{"formula": "MgV2Cl6", "sg": "C2/m", "xc": "PBEsol+DMFT", "remark": "not the ground state", "maximum PM-phase persistent d-shell moment [Bohr magnetons]": 2.970, "max. instantaneous d moment [Bohr magnetons]": 3.046}
{"formula": "monoclinic Hf3VSe6Te2", "sg": "Pm", "case": "free-standing 2D crystal, number of layers: 1", "xc": "HSE06+D3(BJ)", "remark": "doubtful: it includes the strain energy of another functional's geometry", "ΔEf [eV/atom]": -1.04}
{"formula": "AgAlO2", "sg": "P63/mmc", "case": "B substituting for Al, 1 in 8", "xc": "r2SCAN", "unit-cell parameter a [Å]": 2.896, "length of lattice vector c [Å]": 12.30, "average distance from the dopant site to its 6 nearest neighbors [Å]": 1.951, "volumetric strain based on volume per atom [%]": 0.940}
{"formula": "Ni5GaAs", "sg": "P4/mmm", "xc": "LDA", "near-Fermi-level density of states (DOS, window half-width ≈ 0.4 eV) [states/eV per atom]": 0.446}